First-principles data

| crystal | symmetry | method | result |
|---|---|---|---|
| BaPdH₂ | P4/mmm | DFT-PBEsol | ω_log 34.1 meV; intrinsic London penetration depth 46 nm; ξ_clean 3204 nm; relative width of the superconducting gap distribution on the Fermi surface 166 %; λ × mean-squared phonon energy 1508 meV² |
| LiTiRuGe | F-43m | DFT-PBEsol | ω_log 20.2 meV; intrinsic London penetration depth 69 nm; ξ_clean 12 nm; relative width of the superconducting gap distribution on the Fermi surface 41 %; λ × mean-squared phonon energy 524 meV²; B_c(0 K) 286 mT |